Simulation summary

Task: estimate the DFT-HSE06 result for a neutral antimony-on-arsenic antisite (Sb_{As}) (5-fold site) in La2Ir4SbAs3 (P-4m2, no. 115) (30-atom cell, from the pure elements) (remark: doubtful: it includes the strain energy of another functional's geometry).
Answer: energy of formation 0.18 eV

Q: What does MS-B86bl give for a neutral vacancy on the chlorine sublattice (V_{Cl}) (site 2 of 3) in tungsten tetrachloride (C2/m, no. 12) (40-atom cell, Cl-rich) (remark: doubtful: it includes the strain energy of another functional's geometry)?
A: The energy of formation is 2.45 eV.

Task: estimate the MACE-MPA-0 (machine-learned potential) result for a neutral vacancy on the silicon sublattice (V_{Si}) (next to 3 Ge, 2 Si and 5 W) in W3MoGe2Si6 (C2/m, no. 12) (36-atom cell, from the pure elements).
Answer: energy of formation 1.61 eV

Q: What does DFT-r2SCAN give for a neutral phosphorus-on-antimony antisite (P_{Sb}) (site 2 of 5) in In5AlPSb5 (P1, no. 1) (36-atom cell, from the pure elements)?
A: The energy of formation is -0.04 eV.

Q: What does MACE-MPA-0 (machine-learned potential) give for a neutral vacancy on the zirconium sublattice (V_{Zr}) (next to 4 Cu and 3 P) in Zr2CuP (Amm2, no. 38) (28-atom cell, from the pure elements)?
A: The energy of formation is 2.75 eV.

Q: What does DFT-r2SCAN give for a neutral vacancy on the selenium sublattice (V_{Se}) in HgGa2Se2Te2 (C2, no. 5) (35-atom cell, from the pure elements)?
A: The energy of formation is 2.33 eV.

Q: What does DFT-r2SCAN give for neutral hydrogen at an interstitial site (H_{i}) in Ta3Si2 (P4/mbm, no. 127) (30-atom cell, Si-rich)?
A: The energy of formation is 0.29 eV.

Task: estimate the mBEEF result for a neutral vacancy on the gallium sublattice (V_{Ga}) (site 2 of 3) in ZnGa8Al2 (P4/mmm, no. 123) (33-atom cell, from the pure elements) (remark: doubtful: it includes the strain energy of another functional's geometry).
Answer: energy of formation 0.42 eV

Q: What does DFT-r2SCAN give for a neutral sulfur-on-titanium antisite (S_{Ti}) in a sheet of titanium trisulfide (32-atom cell, Ti-rich)?
A: The energy of formation is 8.59 eV.

Task: estimate the PET-OMat-S (machine-learned potential) result for a neutral vacancy on the platinum sublattice (V_{Pt}) (next to 7 Ag and 5 Pt) in Pt5Ag6 (Cm, no. 8) (33-atom cell, Ag-rich).
Answer: energy of formation 1.21 eV

Q: What does r2SCAN+rVV10 give for a neutral vacancy on the sulfur sublattice (V_{S}) (site 2 of 3) in NbW2S3Te3 (Cm, no. 8) (27-atom cell, from the pure elements)?
A: The energy of formation is 3.36 eV.

Q: What does PET-MAD-S 1.6+D3(BJ) (machine-learned potential) give for neutral fluorine at an interstitial site (F_{i}) in Ga4AlP4As (I-4, no. 82) (30-atom cell, from the pure elements)?
A: The energy of formation is -1.73 eV.